Computed values

AM05 run on ilmenite NiTiO3 in R-3, Mo substituting for Ti, 1 in 8 (remark: not the ground state; doubtful) finished: net spin moment of the cell = 14 μB, largest spin moment on one atom = 1.486 μB
rMS-RPBEl run on cobalt(II) fluorosulfate in P-3, no. 147, V_{F} (q = 0), 33-atom host supercell finished: net spin moment of the cell = 10 μB, largest spin moment on one atom = 2.755 μB
PBEsol run on K2NiF4-type dicalcium silicate in I4/mmm, no. 139, Sb_{Ca}, site fraction 1/10 finished: net spin moment of the cell = 1 μB, largest spin moment on one atom = 0.168 μB
r2SCAN+rVV10 run on wurtzite magnesium selenide in P63mc, no. 186, Bi_{Se}, site fraction 1/36 finished: net spin moment of the cell = 1 μB, largest spin moment on one atom = 0.323 μB
PBEsol run on MoSi2-type Ti2Pd, Mn_{Ti}, site fraction 1/18 (remark: doubtful) finished: net spin moment of the cell = 2.538 μB
PBEsol run on cubic magnesium germanide, Ag_{Mg}, site fraction 1/16 (remark: doubtful: the moment doesn't fit the electron count, so bands are partly filled on this k-mesh) finished: net spin moment of the cell = 0.679 μB, largest spin moment on one atom = 0.025 μB
r²SCAN run on Cs2 Pd1 Se1 Te1 in Cm, no. 8, Bi_{Te}, site fraction 1/7 finished: net spin moment of the cell = 1 μB, largest spin moment on one atom = 0.254 μB
r2SCAN+D3(BJ) run on Ag1 C1 N1 O1 in P21/m, no. 11, Br_{O}, site fraction 1/8 finished: net spin moment of the cell = 1 μB, largest spin moment on one atom = 0.204 μB
HSE06 run on MoVSe3Te in P3m1, Fe substituting for V, 1 in 4 (remark: doubtful) finished: net spin moment of the cell = 0.903 μB, largest spin moment on one atom = 2.828 μB
PBEsol run on thortveitite (scandium disilicate) in C2/m, no. 12, Ta_{Sc}, site fraction 1/6 (remark: doubtful: the moment doesn't fit the electron count, so bands are partly filled on this k-mesh) finished: net spin moment of the cell = 1.87 μB, largest spin moment on one atom = 0.806 μB
LDA run on H2VSeO5 in P-1, Sb substituting for Se, 1 in 4 finished: net spin moment of the cell = 3.001 μB, largest spin moment on one atom = 0.931 μB
r²SCAN run on cesium scandium molybdate in P-3m1, no. 164, vanadium replacing Mo, site fraction 1/6 finished: net spin moment of the cell = 1 μB, largest spin moment on one atom = 0.423 μB
vdW-DF2 run on Cl4 N1 V1 in P-1, no. 2, v_{N} (q = 0), 36-atom host supercell finished: net spin moment of the cell = 1 μB, largest spin moment on one atom = 0.975 μB
HSE06 run on Al3 As2 Cu1 Se2 in P-4m2, no. 115, S_{As}, site fraction 1/8 (remark: doubtful) finished: net spin moment of the cell = 0.000 μB, largest spin moment on one atom = 0.000 μB
PBEsol run on ordered Sc0.2In0.6Ga0.2N in R3m, no. 160, V_{N} (q = 0) (next to 1 Ga and 3 In), 30-atom host supercell (remark: doubtful) finished: net spin moment of the cell = 0.119 μB, largest spin moment on one atom = 0.011 μB
PBEsol run on zinc oxide, Nb_{Zn}, site fraction 1/18 (remark: doubtful: the moment doesn't fit the electron count, so bands are partly filled on this k-mesh) finished: net spin moment of the cell = 1.442 μB, largest spin moment on one atom = 0.944 μB
r²SCAN run on Cl6 La1 Rb3 in R-3, no. 148, V_{Rb} (q = 0) (site 2 of 2), 30-atom host supercell (remark: doubtful) finished: net spin moment of the cell = 1 μB
PBEsol run on N6 Sc5 Y1 in P4/mmm, no. 123, V_{Sc} (q = 0) (site 2 of 3), 48-atom host supercell (remark: doubtful) finished: net spin moment of the cell = 0.486 μB, largest spin moment on one atom = 0.076 μB
r²SCAN run on Na3AlF6 in P21/c, neutral F vacancy (site 3 of 3), 40-atom cell finished: net spin moment of the cell = 1 μB, largest spin moment on one atom = 0.055 μB
r²SCAN run on LiNbO3-type zinc metastannate, Ca_{Sn}, site fraction 1/8 finished: net spin moment of the cell = 2 μB, largest spin moment on one atom = 0.208 μB
PBEsol+SOC run on Fr1 H2 Na1 in P4/nmm, no. 129, H_{i} (q = 0), 32-atom host supercell (remark: doubtful: the cell's symmetry or starting geometry may have kept it from a lower structure) finished: net spin moment of the cell = 0.996 μB
N12 run on FeSi-type ruthenium monosilicide in P213, no. 198, Ir_{Ru}, site fraction 1/16 (remark: doubtful: the moment doesn't fit the electron count, so bands are partly filled on this k-mesh) finished: net spin moment of the cell = 0.557 μB, largest spin moment on one atom = 0.068 μB
PBEsol run on monoclinic lanthanum tantalate, Sn_{Ta}, x_Sn = 12.5% (remark: doubtful: the moment doesn't fit the electron count, so bands are partly filled on this k-mesh) finished: net spin moment of the cell = 0.841 μB, largest spin moment on one atom = 0.089 μB
PBEsol run on chalcopyrite AgGaSe2 in I-42d, Co substituting for Ag, 1 in 8 finished: net spin moment of the cell = 2.074 μB, largest spin moment on one atom = 1.732 μB